Calculations on tetragonal AlReSi (I4mm, no. 107) with PET-OMat-S (machine-learned potential) yield a κ_l,avg (300 K) of 19.95 W/m-K, a κ_lat ⊥ c at 300 K of 20.36 W/m-K, a phonon thermal conductivity along the c-axis at 300 K of 19.11 W/m-K and an average lattice thermal conductivity of the isotopically pure crystal at 300 K of 20.15 W/m-K.

With PET-MAD-S 1.6+D3(BJ) (machine-learned potential), we obtain for trigonal ordered CdSe0.5S0.5 (P3m1, no. 156) ((4,4) superlattice) (remark: doubtful: the k-mesh, or the interpolation on it, may be too coarse) a κ_l,avg (300 K) of 4.694 W/m-K, a phonon thermal conductivity along the c-axis at 300 K of 3.920 W/m-K and an average lattice thermal conductivity of the isotopically pure crystal at 300 K of 4.815 W/m-K.

With DFT-r2SCAN, we obtain for rhombohedral B6P (R-3m, no. 166) a κ_l,avg (300 K) of 200.6 W/m-K, a κ_lat ⊥ c at 300 K of 206.5 W/m-K, a phonon thermal conductivity along the c-axis at 300 K of 188.8 W/m-K and an average lattice thermal conductivity of the isotopically pure crystal at 300 K of 225.8 W/m-K. Experiment gives it a thermal conductivity of 38 W/(m K) (boron carbide type, polycrystal, 300 K) and a thermal conductivity of 0.38 W/(cm K) (rhombohedral).

With PET-OMAD-S (machine-learned potential), we obtain for orthorhombic Al5As5InP (Pmm2, no. 25) (P = 4 GPa) a κ_l,avg (300 K) of 18.25 W/m-K and an average lattice thermal conductivity of the isotopically pure crystal at 300 K of 18.26 W/m-K.

With PET-MAD-S 1.6 (machine-learned potential), we obtain for wurtzite CdSe (P63mc) a κ_l,avg (300 K) of 7.361 W/m-K, a κ_lat ⊥ c at 300 K of 6.899 W/m-K, a phonon thermal conductivity along the c-axis at 300 K of 8.283 W/m-K and an average lattice thermal conductivity of the isotopically pure crystal at 300 K of 7.528 W/m-K. Measurements on it find a thermal conductivity of 9 W/(m K) (300 K, approximate), a thermal conductivity of 6.2 W/(m K) (hexagonal, point group 6mm, single crystal, in the basal plane, 293 K) and a thermal conductivity of 6.9 W/(m K) (hexagonal, point group 6mm, single crystal, along c, 293 K).

With PET-MAD-S 1.6+D3(BJ) (machine-learned potential), we obtain for cubic ordered Al0.75In0.25Sb (P-43m, no. 215) a κ_l,avg (300 K) of 15.83 W/m-K and an average lattice thermal conductivity of the isotopically pure crystal at 300 K of 15.96 W/m-K.

With DFT-r2SCAN, we obtain for tetragonal GaLiSe2 (P-4m2, no. 115) a κ_l,avg (300 K) of 17.07 W/m-K, a κ_lat ⊥ c at 300 K of 21.89 W/m-K, a phonon thermal conductivity along the c-axis at 300 K of 7.433 W/m-K and an average lattice thermal conductivity of the isotopically pure crystal at 300 K of 18.22 W/m-K.

With DFT-PBEsol, we obtain for half-Heusler LiMgP (F-43m) a κ_l,avg (300 K) of 11.17 W/m-K and an average lattice thermal conductivity of the isotopically pure crystal at 300 K of 11.54 W/m-K.